| Formula | Space group | Case | Theory | Remark | Result |
|---|---|---|---|---|---|
| amorphous indium gallium zinc oxide with an atomic ratio of In:Ga:Zn = 1:1:4 | - | In atom (bonded to 5 O and 1 H; to 5 O without the defect; 2.21 Å from the defect) at an O vacancy holding one H (charge -1; as H on metal; the missing O was bonded to 1 In, 1 Ga and 1 Zn; nearest metals Ga at 2.0 Å, In at 2.1 Å, Zn at 2.4 Å, In at 3.2 Å and Zn at 3.5 Å) | r2SCAN | not checked against measurements; a learned potential made the glass; it may ionize in a larger cell; metals trap two of the electrons, and in HSE06 such forms are almost never as stable as charge +1; without the cell's charged background, about 0.2 eV higher per unit of positive charge; with the core hole its sign may differ | initial-state In 1s binding-energy shift (relative to its element's mean in the defect-free film) 0.03 eV; initial-state In 1s binding-energy shift (relative to the same atom without the defect) -0.05 eV |
| CH₂CHCHCH₂ on the (211) surface of iridium | - | - | detailed balance with unit sticking on optB88-vdW//rev-vdW-DF2 | the same calculation in rev-vdW-DF2 missed its lab check on binding energies | log10 of the desorption rate constant in s⁻¹ (200 °C) -16.0; log10 of the desorption rate constant in s⁻¹ (300 °C) -10.1; log10 of the desorption rate constant in s⁻¹ (400 °C) -5.9 |
| a-Al₂O₃ (7.2 OH/nm²) | - | reaction Mo(C6H6)2 → Mo(C6H6)* + C6H6 at a full inhibitor layer of aniline (bound by aniline + OH* → C6H6N* + H2O; 4.5 per nm²), less one molecule per cell,, A = 1.11 nm², P = 10 Pa | transition-state theory on rev-vdW-DF2//r2SCAN+rVV10 | not checked against measurements; from a constrained structure, not a true saddle; one patch of a glass that a learned potential made; the constraint may raise the top; the slab has a lower form; with estimated vibrations | log10 of the rate constant of the reaction from the adsorbed state in s⁻¹ (250 °C) -35.4 |
| the gas-phase dissociative electron attachment e⁻ + AlH2(NMe2) → AlH(NMe2)⁻ + H | - | - | B2GP-PLYP-D3(BJ)//ωB97X-D3(BJ) | not checked against measurements | thermochemical threshold energy at 0 K 2.63 eV |
| bare Mo(110) surface | - | reaction Mo(cht)(CO)3 → Mo(cht)(CO)3* (between the inhibitors; Mo(cht)(CO)3 = tricarbonyl(cycloheptatriene)molybdenum) at a full inhibitor layer of bis(dimethylamino)dimethylsilane (bound by SiMe2(NMe2)2 → SiC6H17N2* + ½ H2; 2.0 per nm²), A = 1.54 nm², P = 10 Pa | transition-state theory on optB88-vdW//r2SCAN+rVV10 | not checked against measurements; from a constrained structure, not a true saddle; the inhibitors move aside, over an unknown barrier; the top may be a constrained point on the way into the layer; with estimated vibrations | log10 of the net rate per site in s⁻¹, ignoring competing reactions (150 °C) -5.7; log10 of the net rate per site in s⁻¹, ignoring competing reactions (250 °C) -5.3; log10 of the net rate per site in s⁻¹, ignoring competing reactions (350 °C) -5.0 |
| aqueous Si etch reaction in which water assisted by the F⁻ ion splits the Si-Si bond of the model cluster SiH(SiH₃)₂-SiH₃ | - | extra explicit waters: 3, etchant: 1 M, mechanism: associative | PBE0-D3(BJ)/SMD//B3LYP-D4 | this method missed its lab check; the change with temperature is unreliable | log10 of the Eyring rate per bond in s⁻¹ (80 °C, 1 mol/L of etchant) -6.6 |
| gaseous GeH3(SMe) | - | name: (methanethiolato)germane | ωB97M-V//ωB97X-D3(BJ) | the ion is at best metastable | Ge 4p share of the extra electron's orbital in the relaxed anion 37 %; S 3p share of the extra electron's orbital in the relaxed anion 30 %; Ge 4s share of the extra electron's orbital in the relaxed anion 15 %; H 1s share of the extra electron's orbital in the relaxed anion 13 %; root-mean-square radius of the extra electron's orbital in the relaxed anion 2.3 Å |
| α-cristobalite SiO₂(101) slab with single (Q3) silanols at a coverage of 4.9 nm⁻² | - | Cl atom (in Cl2H2NZr; bonded to Zr; one of 2 alike) of the adsorbed product of the step O-ZrCl3* + NH3 → O-ZrCl2(NH2)* + HCl (earlier: ZrCl4 binds at O-H and loses Cl as HCl), θ = 0.61 nm⁻² | r2SCAN ΔSCF on r2SCAN+rVV10 geometries | its lab check passed, but had no case like this; the product may have lower forms | core-level Cl 2p3/2 binding energy (from the vacuum level of the adsorbate-free surface, calibrated to one measured line) 204.68 eV |
| splitting of chemisorbed SiCl₂CH₃ into adsorbed SiClCH₃ and a chlorine adatom on Si-terminated CoSi₂(111) | - | - | harmonic transition-state theory on rev-vdW-DF2 | this method missed its lab check on barriers | log10 of the forward rate constant in s⁻¹ (200 °C) 10.1; log10 of the forward rate constant in s⁻¹ (300 °C) 10.5; log10 of the forward rate constant in s⁻¹ (400 °C) 10.8; log10 of the backward rate constant in s⁻¹ (300 °C, per site at unit coverages) 10.7 |
| InAs | - | Ga_In center, uncharged defects, concentration 1×10^20 cm^-3 | PBEsol (partly with r2SCAN force constants) + T-matrix and Boltzmann transport | the same calculation in r2SCAN missed its lab check; the host's gap nearly or wholly closes in this functional | mean phonon-defect scattering rate from the mass change alone (0.5 THz) 0.012 ns⁻¹; mean phonon-defect scattering rate from the mass change alone (1 THz) 0.33 ns⁻¹; mean phonon-defect scattering rate from the mass change alone (1.5 THz) 6.9 ns⁻¹; mean phonon-defect scattering rate from the mass change alone (2 THz) 13 ns⁻¹ |
| the reaction AlHCl* → AlCl* + H* on Al/Ir-terminated IrAl(110) | - | - | harmonic transition-state theory on rev-vdW-DF2 | this method missed its lab check on barriers; a bond is so stretched that an adsorbate may be little more than its pieces | log10 of the forward rate constant in s⁻¹ (200 °C) 12.2; log10 of the forward rate constant in s⁻¹ (300 °C) 12.4; log10 of the forward rate constant in s⁻¹ (400 °C) 12.5 |
| pristine Rh(111) | - | Al atom (bonded to 3 Cl, and to 3 Rh of the surface) of intact adsorbed AlCl3, θ = 1.01 nm⁻² | r2SCAN on r2SCAN+rVV10 geometries | at best metastable, as a reacted form is lower | Bader charge of Al (ground state) 2.26 e; Bader charge of Al (with the core hole, counting its charge) 1.84 e; adsorbate's gain of Bader electrons with the core hole (which overstates the charge transfer) 1.18 |
| hydroxylated bixbyite In₂O₃(111) slab carrying 3.4 bridge-bonded OH per nm² | - | gain peak (mostly the antisymmetric C-H stretch of CH3 bonded to Si) in the infrared difference spectrum (after less before, reacting groups only, field normal to the surface, 20 cm-1 line width) of the step O-H* + SiMe3(NMe2) → O-SiMe3* + HNMe2, cell covering 1.8 square nanometres | r2SCAN+rVV10 | such values missed their lab check in r2SCAN+rVV10; noisy force constants; the product may have lower forms | harmonic wavenumber 3079 cm-1 |
| (Mg, Zr)-codoped w-GaN with Mg on 8.33% and Zr on 8.33% of cation sites | - | (0001) film, biaxial strain ε = -2%, one quasi-random cation arrangement in a Ga₄₀Mg₄Zr₄N₄₈ cell | r2SCAN+rVV10 | - | mean Born effective charge of N (perpendicular to c) -2.67 e; mean Born effective charge of N (along c) -2.84 e |
| an extra K atom in amorphous CaMgSi2O6 | - | charge +1, mean over cells | r2SCAN | a learned potential made the glass | Bader charge of K (at the start of migration) 0.84 e; net spin moment (at the start of migration) 0 μB; distance from K to its nearest atom (at the start of migration) 2.59 Å; strain energy of the glass (at the start of migration) 0.90 eV |
| wurtzite AlN | P63mc | vacancy of Al next to a vacancy of N, in its lowest form at each charge | r2SCAN | not checked against measurements | lowest principal value of the elastic dipole (positive if it expands the crystal) (charge -1, Fermi level at the valence band top) -2.6 eV; middle principal value of the elastic dipole (positive if it expands the crystal) (charge -1, Fermi level at the valence band top) 10.1 eV; highest principal value of the elastic dipole (positive if it expands the crystal) (charge -1, Fermi level at the valence band top) 10.4 eV |